Computed values

VTaS$_{2}$Se$_{2}$ (space group P3m1), at 1.5 GPa
functional: vdW-DF-C09
net magnetization: 0.10 μB per atom

Al$_{7}$InN$_{8}$ (space group Cm)
functional: DFT-PBEsol
mass per unit volume: 3.910 g/cm^3
mean NN distance: 1.900 Å
a-axis lattice constant: 21.10 Å
cell length b: 3.158 Å
cell parameter along the c axis: 5.487 Å
β angle of the conventional unit cell: 105.0 degrees

AlSc2N3 (space group Immm), +1% uniaxial strain along [001]
functional: DFT-r2SCAN
calculated electronic band gap: 0.88 eV

PdNiSi (space group P3m1), +1% uniaxial strain along [1-100]
functional: AM05+SOC
electronic DOS in a window of about ±0.2 eV centered on the Fermi energy: 0.504 states/eV per atom

Mg2SSe (space group P3m1), at 6 GPa
functional: DFT-PBE
atomic volume: 22.6 A^3/atom

CuAu-ordered Ga$_{2}$AsSb (space group P$\bar{4}$m2), -2.4% biaxial strain in the (001) plane
functional: DFT-r2SCAN
out-of-plane strain ε$_{⊥}$ for the (001) orientation: 2.010 %

V$_{2}$TiHfO$_{8}$ (space group Cmm2)
functional: DFT-PBE
formation energy per atom: -2.79 eV/atom

AgTi$_{2}$ (space group I4/mmm), +3% uniaxial strain along [110], other dimensions held
functional: PET-OMat-S (machine-learned potential)
lowest Γ-point phonon frequency excluding acoustic modes (imaginary reported as negative): 112.8 cm-1